Simulation summary

According to DFT-HSE06, CaIn2S3O [#8] has a lowest optical phonon at the zone centre (negative if imaginary) of 70.21 cm⁻¹.
At the GAM level, LiCdAlTe3 [Cm] shows a lowest optical phonon at the zone centre (negative if imaginary) of 41.72 cm⁻¹.
At the PET-OMat-S+D3(BJ) (machine-learned potential) level, SbN9 [#148] (at 2 GPa) shows a lowest optical phonon at the zone centre (negative if imaginary) of 76.15 cm⁻¹.
At the DFT-r2SCAN level, Li3LuBr6 [R3] shows a lowest optical phonon at the zone centre (negative if imaginary) of 58.12 cm⁻¹, a mean electronic relative permittivity of 3.324, a long-wavelength refractive index (mean over directions) of 1.823 and a birefringence (extraordinary less ordinary index) of 0.004.
At the DFT-PBEsol level, Cs2OsO2F4 [#12] shows a lowest optical phonon at the zone centre (negative if imaginary) of 51.26 cm⁻¹.
According to DFT-HSE06, Au2AgZn [#123] (at 9 GPa) has a lowest optical phonon at the zone centre (negative if imaginary) of 77.19 cm⁻¹.
At the DFT (LDA) level, SrBeSbH [#156] (+3% uniaxial strain along [0001], other dimensions held) shows a lowest optical phonon at the zone centre (negative if imaginary) of 122.2 cm⁻¹.
According to DFT-r2SCAN, Ba2TlAlO5 [#74] has a lowest optical phonon at the zone centre (negative if imaginary) of -257.0 cm⁻¹.
According to MACE-MPA-0 (machine-learned potential), BaSrLaRuO6 [R3] (-1.5% uniaxial strain along [11-20]) (remark: not the ground state) has a lowest optical phonon at the zone centre (negative if imaginary) of 67.00 cm⁻¹.
At the EAM (force field) level, MoCo2 [#227] shows a lowest optical phonon at the zone centre (negative if imaginary) of 37.11 cm⁻¹.
According to DFT-PBEsol, Nb2CuAl [#139] has a lowest optical phonon at the zone centre (negative if imaginary) of 155.0 cm⁻¹.
According to DFT-PBEsol, Ti3Zn2Sn [P4/mmm] has a lowest optical phonon at the zone centre (negative if imaginary) of 86.11 cm⁻¹.